Compound  System  Method  Remark  Effective coordination number in cation layer 1, counted from the positively polarized surface  Effective coordination number in cation layer 2, counted from the positively polarized surface  Effective coordination number in cation layer 3, counted from the positively polarized surface  Effective coordination number in cation layer 4, counted from the positively polarized surface  Effective coordination number in cation layer 5, counted from the positively polarized surface  Effective coordination number in cation layer 6, counted from the positively polarized surface
vacuum-separated ZrO2 (011) slab containing 10 cation planes and constructed from the non-centrosymmetric orthorhombic structure (space group Pca2_1)  polar axis ∥ c, adsorbate-free  r²SCAN+rVV10  not checked against measurements; it may have no barrier to the lower form; only metastable  4.5  6.3  6.6  6.5  6.4  6.4